{"formula": "Sc3C2", "sg": "R-3c", "case": "Hf_Sc defect, site fraction 1/18", "xc": "PBEsol", "density of states within about 0.4 eV of the Fermi energy [states/eV per atom]": 0.650}
{"formula": "monoclinic CoSb2", "sg": "P2_1/c", "xc": "PET-OMat-S (machine-learned potential)", "volume per atom [Å³/atom]": 20.4}
{"formula": "YAgAl", "sg": "P-6m2", "xc": "PBEsol", "ΔHf [eV atom⁻¹]": -0.45}
{"formula": "Cu2CdGeSe3Te", "sg": "Cm", "case": "P_Te defect, site fraction 1/4", "xc": "optPBE-vdW", "remark": "doubtful: it includes the strain energy of another functional's geometry", "energy of substitution [eV]": 0.43}